DFT results

According to r2SCAN ΔSCF on r2SCAN+rVV10 geometries, a C atom (in C3H9Si; bonded to 3 H and Si; one of 3 alike) of the adsorbed product of the step N-H* + SiMe3(NMe2) → N-SiMe3* + HNMe2 on β-Si3N4(10-10) with 4.5 NH2 and 4.5 NH per nm² (coverage 0.76 per nm²) (remark: not checked against measurements; the product may have lower forms) has a ΔE_B(C 1s) relative to C bound to one Si and 3 H in gaseous (CH3)3SiN(CH3)2 of -1.07 eV, an initial-state contribution to ΔE_B(C 1s), referenced to the C site with one Si and 3 H neighbors in (CH3)3SiN(CH3)2(g) of -0.01 eV and a final-state contribution to the C 1s core-level shift relative to C bonded to 3 H and Si in gas-phase SiMe3(NMe2) of -1.06 eV. At the r2SCAN with semicore states level, a Ga atom (bonded to 4 O at 1.80 to 1.91 Å) (the higher in coupling of 2 such) in amorphous indium gallium zinc oxide with an atomic ratio of In:Ga:Zn = 2:1:1 (quenched, defect-free, sample ID 1) (remark: such values missed their lab check; a learned potential made the glass) shows a ⁷¹Ga quadrupole coupling C_Q (eQV_zz/h) of 20.8 MHz. According to transition-state theory on ωB97M-V//r2SCAN+rVV10, the reaction SiCl2(g) + H* → SiHCl2* (insertion in a surface bond) at a surface Si atom on H-covered (0001) surface of 4H-SiC (lateral cell area of 0.98 nm²) (remark: not checked against measurements) has a log10 of the rate in s⁻¹ per unoccupied site for gas-phase reactant at 1 Torr crossing the barrier at 1100 °C of -0.8, a log10 of the rate in s⁻¹ per unoccupied site for gas-phase reactant at 1 Torr crossing the barrier at 1350 °C of -0.4 and a log10 of the rate in s⁻¹ per unoccupied site for gas-phase reactant at 1 Torr crossing the barrier at 1600 °C of 0.0. At the r2SCAN ΔSCF level, a sulfur–vacancy defect pair (S_{O}–V_{O}) in alpha-quartz silicon dioxide in No. 154 (charge 0, atom: Si with 2 O at 1.62 to 1.63 Å, 1 S at 2.09 Å and 1 Si at 2.39 Å, 1.3 Å from the defect) (remark: such values missed their lab check; the frozen core may make Si's shifts 10 to 20% too large) shows a Si 2p XPS chemical shift relative to the defect-free host of -1.07 eV, a Si 2p initial-state CLS vs. defect-free bulk of -0.25 eV and a final-state contribution to the Si 2p core-level shift relative to the perfect crystal of -0.82 eV. According to HSE06, O_i defect in amorphous In-Ga-Zn oxide, cation ratio In:Ga:Zn = 4:2:3 (at a site where it rests at charge 0 as a peroxide ion, with O bonded to Ga at 1.89 Å, Zn at 2.09 Å, and O bonded to Ga at 2.05 Å, Zn at 2.25 Å, In at 2.40 Å, Fermi level at the conduction band minimum, against ½O2) (remark: a learned potential made the glass; not checked against measurements, and a related check on crystals missed; a single hole may be bound too weakly; one site in one model) has a ΔE_f (charge -1) of 1.05 eV. At the RPBE//rev-vdW-DF2 level, the CH3C(CH2)C(CH3)CHO/Ru(10-15) adsorption system (remark: the same calculation in rev-vdW-DF2 missed its lab check) shows a formation energy (gas-phase references: CH4, H2O, H2) of 5.42 eV. At the ωB97M-V with measured sublimation enthalpies and rev-vdW-DF2's formation energy of the solid level, the reaction W((CH3)3CN)2(N(CH3)2)2(g) + 5 SiH2I2(g) → WSi2(s) + 2 CH3C(CH2)CH3(g) + 2 CH3NCH2(g) + 3 SiI2(g) + 2 H2(g) + 2 NH3(g) + 4 HI(g) (remark: this method missed its lab check) shows a reaction enthalpy at 298 K of 7.21 eV. According to r2SCAN+rVV10, magnesium-doped HfO2, monoclinic P21/c polymorph, 3.12% cation-site substitution, 1.56% of O sites vacant as compensation (on a (111) polar-phase template at +1% epitaxial strain, in its own energetically favored orientation, one Hf31MgO63 quasirandom configuration) (remark: not checked against measurements) has a shortest pseudocubic lattice parameter of 4.917 Å, an intermediate axis length of the pseudocubic unit cell of 5.064 Å and a largest of the three pseudocubic cell lengths of 5.274 Å.